DFT results

Crystal & System & Functional & Remark & Result \\
\hline
an O vacancy near the interface of amorphous HfO2 on amorphous Al2O3 & 0.3 Å into the amorphous Al2O3 from interface 2, at a site bonded to 1 Al + 2 Hf, Fermi level at the VBM of amorphous HfO2, against O2 molecules & hybrid DFT (HSE06) & one site in one model; not checked against measurements & defect formation energy in charge state +1 2.86 eV; defect formation energy in charge state 0 6.18 eV \\
CH$_2$CC on the Al/Ir-terminated (110) surface of IrAl & - & r²SCAN+rVV10//rev-vdW-DF2 & the same calculation in rev-vdW-DF2 missed its lab check & ΔE$_{form}$ (ref. CH$_4$(g) and H$_2$(g)) 4.23 eV \\
adsorbed Ni(NO) on Ni(111) & - & optB88-vdW//rev-vdW-DF2 & the same calculation in rev-vdW-DF2 missed its lab check; a ligand is bound by another atom than usual & formation energy referenced to solid Ni and gas-phase NH$_3$, H$_2$O and H$_2$ 2.63 eV \\
adsorbed CH$_3$CHCHCH$_2$ on Mo(110) & - & r²SCAN+rVV10//rev-vdW-DF2 & the same calculation in rev-vdW-DF2 missed its lab check & ΔE$_{form}$ (ref. CH$_4$(g) and H$_2$(g)) 1.86 eV \\
substitutional nitrogen impurity (N_O) in amorphous In-Ga-Zn-O of composition In:Ga:Zn = 5:1:6 & where the host O had bonds of 1.82 Å to Ga and 2.15 and 2.16 Å to In, Fermi level at the bottom of the conduction band, with respect to 1/2 N$_2$ and 1/2 O$_2$ & HISS & a learned potential made the glass; not checked against measurements, and a related check on crystals missed; one site in one model; may include the glass's own relaxation & formation energy in charge state +1 5.09 eV; formation energy in charge state -1 4.06 eV \\
an O vacancy near the interface of monoclinic HfO2(001) on amorphous SiO2 & 3.4 Å into the monoclinic HfO2 from interface 1, at a site bonded to 3 Hf, Fermi level at the VBM of monoclinic HfO2, against O2 molecules & DFT (r2SCAN) & one site in one model; the defect moves or rebonds away from this site; not checked against measurements & defect formation energy in charge state +2 -0.60 eV \\
Cp adsorbed on Si-terminated Mo3Si(110) & - & optB88-vdW//rev-vdW-DF2 & the same calculation in rev-vdW-DF2 missed its lab check & ΔE$_{form}$ (ref. CH$_4$(g) and H$_2$(g)) 5.13 eV \\
adsorbed CH$_3$C(O)NC on Co(0001) & - & r²SCAN+rVV10//rev-vdW-DF2 & the same calculation in rev-vdW-DF2 missed its lab check & formation energy w.r.t. CH$_4$(g) + NH$_3$(g) + H$_2$O(g) + H$_2$(g) 4.29 eV \\
an interstitial O2 molecule in amorphous InGaZnO4 & mean over sites beside voids, Fermi level at the conduction band minimum, against O2 gas & DFT (r2SCAN) & a learned potential made the glass; not checked against measurements, and a related check on crystals missed; without dispersion & formation energy in charge state 0 0.59 eV; formation energy in charge state -1 0.01 eV; formation energy in charge state -2 -0.24 eV \\
hydrogen interstitial (H_i) in a-In-Ga-Zn-O with In:Ga:Zn = 1:1:4 & averaged over sites, E$_F$ = CBM, ½H$_2$ reference & DD-PBE0 & a learned potential made the glass; not checked against measurements & formation energy in charge state +1 -0.26 eV; formation energy E$_{form}$ at net charge -1, using only hydride-type structures at net charge -1 0.57 eV \\
SiH2OC(CH3)(CHC(CH3)(O)) adsorbed on Si-terminated CoSi2(111) & - & rev-vdW-DF2 & this method missed its lab check & formation energy w.r.t. CH$_4$(g) + H$_2$O(g) + SiH$_4$(g) + H$_2$(g) 3.22 eV \\
adsorbed CH$_3$C(CH)O on Ir(111) & - & rev-vdW-DF2 & this method missed its lab check & energy of formation from CH$_4$(g), H$_2$O(g) and H$_2$(g) 2.19 eV \\